Task: estimate the Boltzmann equation in PET-MAD, on a structure that the potential relaxed and DFT didn't result for RbBaYWO6 [F-43m, No. 216] (temperature: 300).
Answer: wave-like tunneling fraction of κ_L at room temperature from the Boltzmann transport equation with a machine learning potential 7.79 %, 4-phonon scattering normalised by total scattering for heat-transporting modes at room temperature (phonon Boltzmann equation, MLFF) 10.7 %, phonon mean-free-path at a normalised accumulated thermal conductivity of 0.5 at room temperature (Peierls–Boltzmann equation, ML interatomic potential) 11.0 nm, κ_ph(300 K) along a from Boltzmann transport with a machine-learned force field 3.51 W/m·K, bb component of the lattice thermal conductivity tensor at room temperature (BTE with MLIP force constants) 3.51 W/m·K and lattice contribution to the c-axis thermal conductivity at room temperature from Boltzmann transport theory with a machine learning potential (MLP) 3.51 W/m·K

Q: What does Boltzmann equation in PET-MAD, on a structure that the potential relaxed and DFT didn't give for NaV4O10F [Fmm2, No. 42] (temperature: 300)?
A: The wave-like tunneling fraction of κ_L at room temperature from the Boltzmann transport equation with a machine learning potential is 33.00 %, the 4-phonon scattering normalised by total scattering for heat-transporting modes at room temperature (phonon Boltzmann equation, MLFF) is 21.0 %, the phonon mean-free-path at a normalised accumulated thermal conductivity of 0.5 at room temperature (Peierls–Boltzmann equation, ML interatomic potential) is 2.6 nm, the κ_ph(300 K) along a from Boltzmann transport with a machine-learned force field is 1.67 W/m·K, the bb component of the lattice thermal conductivity tensor at room temperature (BTE with MLIP force constants) is 0.73 W/m·K and the lattice contribution to the c-axis thermal conductivity at room temperature from Boltzmann transport theory with a machine learning potential (MLP) is 2.02 W/m·K.

Task: estimate the Boltzmann equation in PET-MAD, on a structure that the potential relaxed and DFT didn't result for Li2VSiO5 [P4/nmm] (temperature: 300).
Answer: wave-like tunneling fraction of κ_L at room temperature from the Boltzmann transport equation with a machine learning potential 17.86 %, 4-phonon scattering normalised by total scattering for heat-transporting modes at room temperature (phonon Boltzmann equation, MLFF) 23.8 %, phonon mean-free-path at a normalised accumulated thermal conductivity of 0.5 at room temperature (Peierls–Boltzmann equation, ML interatomic potential) 9.1 nm, κ_ph(300 K) along a from Boltzmann transport with a machine-learned force field 3.94 W/m·K, bb component of the lattice thermal conductivity tensor at room temperature (BTE with MLIP force constants) 3.94 W/m·K and lattice contribution to the c-axis thermal conductivity at room temperature from Boltzmann transport theory with a machine learning potential (MLP) 2.53 W/m·K

Task: estimate the Boltzmann equation in PET-MAD, on a structure that the potential relaxed and DFT didn't result for HfTiCoIrSb2 [R3m, No. 160] (temperature: 300).
Answer: wave-like tunneling fraction of κ_L at room temperature from the Boltzmann transport equation with a machine learning potential 1.12 %, 4-phonon scattering normalised by total scattering for heat-transporting modes at room temperature (phonon Boltzmann equation, MLFF) 3.4 %, phonon mean-free-path at a normalised accumulated thermal conductivity of 0.5 at room temperature (Peierls–Boltzmann equation, ML interatomic potential) 52.5 nm, κ_ph(300 K) along a from Boltzmann transport with a machine-learned force field 9.70 W/m·K, bb component of the lattice thermal conductivity tensor at room temperature (BTE with MLIP force constants) 9.70 W/m·K and lattice contribution to the c-axis thermal conductivity at room temperature from Boltzmann transport theory with a machine learning potential (MLP) 5.79 W/m·K

Task: estimate the Boltzmann equation in PET-MAD, on a structure that the potential relaxed and DFT didn't result for KGeB3 [Pnnm, No. 58] (temperature: 300).
Answer: wave-like tunneling fraction of κ_L at room temperature from the Boltzmann transport equation with a machine learning potential 1.51 %, 4-phonon scattering normalised by total scattering for heat-transporting modes at room temperature (phonon Boltzmann equation, MLFF) 2.4 %, phonon mean-free-path at a normalised accumulated thermal conductivity of 0.5 at room temperature (Peierls–Boltzmann equation, ML interatomic potential) 92.0 nm, κ_ph(300 K) along a from Boltzmann transport with a machine-learned force field 9.93 W/m·K, bb component of the lattice thermal conductivity tensor at room temperature (BTE with MLIP force constants) 10.32 W/m·K and lattice contribution to the c-axis thermal conductivity at room temperature from Boltzmann transport theory with a machine learning potential (MLP) 12.24 W/m·K

Task: estimate the Boltzmann equation in PET-MAD, on a structure that the potential relaxed and DFT didn't result for Tl2Ag2La4Cu2Te9 [C2/m] (temperature: 300).
Answer: wave-like tunneling fraction of κ_L at room temperature from the Boltzmann transport equation with a machine learning potential 45.61 %, 4-phonon scattering normalised by total scattering for heat-transporting modes at room temperature (phonon Boltzmann equation, MLFF) 18.5 %, phonon mean-free-path at a normalised accumulated thermal conductivity of 0.5 at room temperature (Peierls–Boltzmann equation, ML interatomic potential) 2.0 nm, κ_ph(300 K) along a from Boltzmann transport with a machine-learned force field 0.22 W/m·K, bb component of the lattice thermal conductivity tensor at room temperature (BTE with MLIP force constants) 0.41 W/m·K and lattice contribution to the c-axis thermal conductivity at room temperature from Boltzmann transport theory with a machine learning potential (MLP) 0.29 W/m·K

Task: estimate the Boltzmann equation in PET-MAD, on a structure that the potential relaxed and DFT didn't result for CuTaSe2 [P63mc, No. 186] (temperature: 300).
Answer: wave-like tunneling fraction of κ_L at room temperature from the Boltzmann transport equation with a machine learning potential 2.65 %, 4-phonon scattering normalised by total scattering for heat-transporting modes at room temperature (phonon Boltzmann equation, MLFF) 11.5 %, phonon mean-free-path at a normalised accumulated thermal conductivity of 0.5 at room temperature (Peierls–Boltzmann equation, ML interatomic potential) 75.0 nm, κ_ph(300 K) along a from Boltzmann transport with a machine-learned force field 4.51 W/m·K, bb component of the lattice thermal conductivity tensor at room temperature (BTE with MLIP force constants) 4.51 W/m·K and lattice contribution to the c-axis thermal conductivity at room temperature from Boltzmann transport theory with a machine learning potential (MLP) 2.59 W/m·K

Q: What does Boltzmann equation in PET-MAD, on a structure that the potential relaxed and DFT didn't give for yttrium orthoborate [C2/c, No. 15] (temperature: 300, grain: 20)?
A: The wave-like tunneling fraction of κ_L at room temperature from the Boltzmann transport equation with a machine learning potential is 6.72 %, the 4-phonon scattering normalised by total scattering for heat-transporting modes at room temperature (phonon Boltzmann equation, MLFF) is 3.5 %, the phonon mean-free-path at a normalised accumulated thermal conductivity of 0.5 at room temperature (Peierls–Boltzmann equation, ML interatomic potential) is 51.9 nm, the κ_ph(300 K) along a from Boltzmann transport with a machine-learned force field is 5.79 W/m·K, the bb component of the lattice thermal conductivity tensor at room temperature (BTE with MLIP force constants) is 6.08 W/m·K and the lattice contribution to the c-axis thermal conductivity at room temperature from Boltzmann transport theory with a machine learning potential (MLP) is 7.02 W/m·K.